Q: What does r2SCAN+rVV10 with HSE06 band edges give for MgO(100)/Ag3AsS3(11-20)?
A: The hole barrier from MgO into Ag3AsS3 is -2.06 eV and the electron barrier from Ag3AsS3 into MgO is 2.86 eV.

Q: What does r2SCAN+rVV10 with HSE06 band edges give for Ba3W2O9(01-12)/cubic HfO2(110)?
A: The hole barrier from Ba3W2O9 into HfO2 is -1.10 eV and the electron barrier from HfO2 into Ba3W2O9 is -1.61 eV.

Q: What does r2SCAN+rVV10 with HSE06 band edges give for Pbca PdSe2(001) on Fm-3m PbS(100)?
A: The hole barrier from PdSe2 into PbS is -0.511 eV.

Q: What does r2SCAN+rVV10 with HSE06 band edges give for WSe2(0001)/PdF4(100), lattice match 2?
A: The hole barrier from WSe2 into PdF4 is 2.24 eV and the electron barrier from PdF4 into WSe2 is 0.701 eV.